- β-silicon nitride, substitutional gold impurity at the silicon site, μ_tot(q = -1) = 0 μB, μ_tot(q = -2) = 1 μB, q = -1 in a metastable atomic configuration: HISS (remark: this method missed its lab check) trap level Et − Ev (-/2-) 2.45 eV, trap depth Ec − Et (-/2-) 4.17 eV
- diamond cubic Si [Fd-3m], Zn on Si's site next to interstitial Li, in its lowest form at each charge: DD-r2SCAN trap level Et − Ev (0/-) 0.24 eV, pressure coefficient of the (0/-1) charge transition level with respect to the valence band edge -5 meV/GPa, rate of change with pressure of EC − ET for the (0/-1) level -12 meV/GPa
- monoclinic zirconium dioxide [P2_1/c], substitutional osmium impurity at the zirconium site, total spin moment of 2 μB in the 0 charge state and 1 μB in the -1 charge state: HISS (remark: this method missed its lab check) trap level Et − Ev (0/-) 4.09 eV, trap depth Ec − Et (0/-) 2.05 eV
- tetragonal perovskite BTO, boron interstitial: r2SCAN with HSE06 band edges + a hydrogenic model with r2SCAN's band mass (remark: the perfect host is probably unstable at 0 K; a lower state may be missing; the host's gap is unsure) trap level Et − Ev (3+/2+) 3.30 eV, trap depth Ec − Et (3+/2+) 0.01 eV, trap level Et − Ev (2+/+) 3.30 eV, trap depth Ec − Et (2+/+) 0.00 eV, trap level Et − Ev (+/0) 3.31 eV, trap depth Ec − Et (+/0) 0.00 eV
- In3AlAs4 [P-43m], substitutional iron impurity at the aluminum site, alloy with an ordered atomic arrangement: r2SCAN+rVV10 with HSE06 band edges (remark: spin-orbit coupling matters here, and is left out; less sure for a partly filled d or f shell; this method missed its lab check) trap level Et − Ev (0/-) 0.84 eV, trap depth Ec − Et (0/-) 0.20 eV
- Dy2O3 [Ia-3], interstitial As: r2SCAN with HSE06 band edges (remark: a lower state may be missing; an unsure finite-size correction; the host's gap may be too narrow; 4f levels left out) trap level Et − Ev (5+/3+) 0.80 eV, trap depth Ec − Et (5+/3+) 4.65 eV, trap level Et − Ev (3+/+) 2.77 eV, trap depth Ec − Et (3+/+) 2.68 eV
- MgO [Fm-3m], B on Mg's site next to B on Mg's site, in its lowest form at each charge: r²SCAN (remark: not checked against measurements) trap level Et − Ev (2+/0) 2.89 eV, pressure coefficient of the (+2/0) charge transition level with respect to the valence band edge -11 meV/GPa, rate of change with pressure of EC − ET for the (+2/0) level 72 meV/GPa
- extra Co atom in fluorosilicate glass (SiOF) with 7% F, ground-state site in each structural model, averaged over models: DD-PBE0 on r2SCAN geometries (remark: not checked against measurements; the glass is a bond-switching model; an electronic state is unsure) trap level Et − Ev (+/0) 7.33 eV, trap level Et − Ev (0/-) 8.12 eV